Computed values

[111] asymmetric tilt GB, 19.1°, (-1 5 -4)/(-1 2 -1), in fcc Ir | r2SCAN + Landauer transport (remark: this method missed its lab check) | area-normalized resistance: 0.605 fΩ m² | 1 − T̄ for electrons incident from the (-1 5 -4) grain (T̄ = mean transmission probability): 54.9 % | 1 − T̄ for electrons incident from the (-1 2 -1) grain (T̄ = mean transmission probability): 54.6 % | Landauer G/A: 0.9044 ×10¹⁵ S/m²